First-principles data

hybrid DFT (HSE06) run on cubic diamond (carbon), S on a lattice site adjacent to O on a lattice site (S_C–O_C), charge +1, spin 1/2, about Cs symmetry, nucleus: C with 4 C at 1.54 to 1.55 Å, 2.51 Å from the atom with the most spin, mean of 2 alike finished: A_iso(¹³C) = 14.9 MHz, b(¹³C) (where A∥ = a + 2b) = 1.46 MHz, atomic spin population (Voronoi partitioning) = 0.010 electrons, N_s↑ − N_s↓ in the atom's PAW sphere = 0.002 electrons, l = 1 component of the spin population in the atom's PAW sphere = 0.006 electrons
PBEsol on HSE06 geometries run on 4H-silicon carbide [P6₃mc, hexagonal], Be at the Si position (Be_Si), 4H polytype, charge 0, spin 1, on the hexagonal site of Si, about Cs symmetry, nucleus: C with 1 Be at 1.85 Å and 3 Si at 1.86 to 1.88 Å, 3.14 Å from the atom with the most spin finished: A_iso(¹³C) = 9.53 MHz, b(¹³C) (where A∥ = a + 2b) = 6.31 MHz, atomic spin population (Voronoi partitioning) = 0.167 electrons